The indium vacancy (V_In) in IGZO (space group P2/m) (Ga and Zn ordered in rows, charge 0, spin 1/2, on the In site with 6 O at a mean 2.19 Å, about C1 symmetry, nucleus: O with 1 O at 1.31 Å, 1 Zn at 2.22 Å and 1 In at 2.39 Å, 1.31 Å from the atom with the most spin) was studied in PBEsol on HSE06 geometries (remark: the state is in doubt), where its isotropic ¹⁷O hyperfine coupling a equals -22.2 MHz, its axial ¹⁷O hyperfine coupling b (A∥ = a + 2b) equals -74.4 MHz and its net spin on the atom (in its Voronoi cell) equals 0.442 electrons.
Within DD-PBE0 on HSE06 geometries, a pair made of the oxygen vacancy and interstitial hydrogen (V_O–H_i) in α-quartz germania (charge 0, spin 1/2, about C1 symmetry, nucleus: O with 2 Ge at 1.74 to 1.79 Å, 4.25 Å from the atom with the most spin) (remark: this charge is never the stable one) is found to have an isotropic ¹⁷O hyperfine coupling a of -56.4 MHz, an axial ¹⁷O hyperfine coupling b (A∥ = a + 2b) of -11.3 MHz, a quadrupole coupling eQVzz/h of ¹⁷O of -6.58 MHz and a net spin on the atom (in its Voronoi cell) of 0.065 electrons.
Substitutional carbon on the aluminum site (C_Al) in corundum (aluminum oxide) (charge +3, spin 1, about C1 symmetry, nucleus: O with 4 Al at 1.87 to 2.06 Å, 2.44 Å from the atom with the most spin) was studied in HSE, where its isotropic ¹⁷O hyperfine coupling a equals -11.6 MHz, its axial ¹⁷O hyperfine coupling b (A∥ = a + 2b) equals -14.1 MHz, its net spin on the atom (in its Voronoi cell) equals 0.162 electrons, its net s spin on the atom (in its PAW sphere) equals 0.004 electrons and its net p spin on the atom (in its PAW sphere) equals 0.143 electrons.
Within PBEsol on HSE06 geometries, a pair made of interstitial hydrogen and interstitial nitrogen (H_i–N_i) in monoclinic hafnia (charge +1, spin 1/2, about C1 symmetry, nucleus: O with 1 N at 1.35 Å and 3 Hf at 2.17 to 2.33 Å, 1.35 Å from the atom with the most spin) (remark: this charge is never the stable one) is found to have an isotropic ¹⁷O hyperfine coupling a of -10.1 MHz, an axial ¹⁷O hyperfine coupling b (A∥ = a + 2b) of -31.4 MHz, a quadrupole coupling eQVzz/h of ¹⁷O of -10.2 MHz and a net spin on the atom (in its Voronoi cell) of 0.175 electrons.
Within PBEsol on HSE06 geometries, Cu on Hf's site in HfZrO4 (space group Pc) (polar orthorhombic phase, Hf and Zr in alternate (001) planes, charge -1, spin 1, about C1 symmetry, nucleus: O with 1 Cu at 2.01 Å, 1 Hf at 2.04 Å and 1 Zr at 2.16 Å, 2.01 Å from the atom with the most spin, mean of 2 alike) is found to have an isotropic ¹⁷O hyperfine coupling a of -22.5 MHz, an axial ¹⁷O hyperfine coupling b (A∥ = a + 2b) of -12.4 MHz, a quadrupole coupling eQVzz/h of ¹⁷O of -4.33 MHz and a net spin on the atom (in its Voronoi cell) of 0.170 electrons.
Within r2SCAN on HSE06 geometries, substitutional copper on the titanium site (Cu_Ti) in rutile (titanium dioxide) (charge -1, spin 1, about D2h symmetry, nucleus: O with 2 Ti at 1.91 to 1.92 Å and 1 Cu at 1.99 Å, 1.99 Å from the atom with the most spin, mean of 2 alike) (remark: in a test radical the isotropic part was over 25% off the all-electron value) is found to have an isotropic ¹⁷O hyperfine coupling a of -32.4 MHz and an axial ¹⁷O hyperfine coupling b (A∥ = a + 2b) of -9.42 MHz.
A pair made of substitutional aluminum on the silicon site and interstitial hydrogen (Al_Si–H_i) in low quartz (silica) (charge -1, spin 1/2, about C1 symmetry, nucleus: O with 1 Si at 1.57 Å and 1 Al at 1.73 Å, 2.24 Å from the atom with the most spin) was studied in DD-PBE0 on HSE06 geometries (remark: this charge is never the stable one), where its isotropic ¹⁷O hyperfine coupling a equals -45.0 MHz, its axial ¹⁷O hyperfine coupling b (A∥ = a + 2b) equals -5.53 MHz, its quadrupole coupling eQVzz/h of ¹⁷O equals -3.82 MHz and its net spin on the atom (in its Voronoi cell) equals 0.032 electrons.
Substitutional nitrogen on the oxygen site (N_O) in rutile tin dioxide (charge +3, spin 1, about C1 symmetry, nucleus: O with 1 N at 1.27 Å and 2 Sn at 2.30 to 2.31 Å, 1.27 Å from the atom with the most spin) was studied in PBEsol on HSE06 geometries (remark: this charge is never the stable one), where its isotropic ¹⁷O hyperfine coupling a equals -7.28 MHz, its axial ¹⁷O hyperfine coupling b (A∥ = a + 2b) equals 18.7 MHz, its quadrupole coupling eQVzz/h of ¹⁷O equals -7.91 MHz and its net spin on the atom (in its Voronoi cell) equals 0.435 electrons.
A pair made of interstitial hydrogen and interstitial hydrogen (H_i–H_i) in zircon-type hafnium silicate (charge -1, spin 1/2, about C2 symmetry, nucleus: O with 1 Si at 1.63 Å and 2 Hf at 2.16 to 2.22 Å, 2.4 Å from the atom with the most spin, mean of 2 alike) was studied in PBEsol on HSE06 geometries (remark: this charge is never the stable one), where its isotropic ¹⁷O hyperfine coupling a equals -24.2 MHz, its axial ¹⁷O hyperfine coupling b (A∥ = a + 2b) equals -3.61 MHz, its quadrupole coupling eQVzz/h of ¹⁷O equals -2.64 MHz and its net spin on the atom (in its Voronoi cell) equals 0.025 electrons.
Within r2SCAN on HSE06 geometries, Zn on In's site next to interstitial H in bixbyite In2O3 (space group Ia-3) (charge +1, spin 1/2, on the In site with 6 O at a mean 2.19 Å, about C1 symmetry, nucleus: O with 4 In at 2.14 to 2.29 Å, 2.66 Å from the atom with the most spin) (remark: in a test radical the isotropic part was over 25% off the all-electron value) is found to have an isotropic ¹⁷O hyperfine coupling a of -18.2 MHz and an axial ¹⁷O hyperfine coupling b (A∥ = a + 2b) of -21.2 MHz.
Substitutional boron on the magnesium site (B_Mg) in magnesium oxide (charge 0, spin 1/2, about C3v symmetry, nucleus: O with 5 Mg at 1.96 to 2.06 Å, 2.76 Å from the atom with the most spin, mean of 3 alike) was studied in r2SCAN on HSE06 geometries (remark: in a test radical the isotropic part was over 25% off the all-electron value), where its isotropic ¹⁷O hyperfine coupling a equals -43.7 MHz and its axial ¹⁷O hyperfine coupling b (A∥ = a + 2b) equals -4.89 MHz.
Within r2SCAN on HSE06 geometries, interstitial nitrogen (N_i) in monoclinic gallium(III) oxide (charge +1, spin 1, about Cs symmetry, nucleus: O with 3 Ga at 1.84 to 1.94 Å, 3.4 Å from the atom with the most spin, mean of 2 alike) (remark: in a test radical the isotropic part was over 25% off the all-electron value) is found to have an isotropic ¹⁷O hyperfine coupling a of -4.87 MHz and an axial ¹⁷O hyperfine coupling b (A∥ = a + 2b) of -1.74 MHz.